Simulation summary

formula & symmetry & functional & ρλ along the worst axis [×10⁻¹⁶ Ω m²] \\
\hline
tetragonal Pd$_7$GaP$_2$Te$_2$ & I4/mmm, tetragonal & r2SCAN & 70.2 \\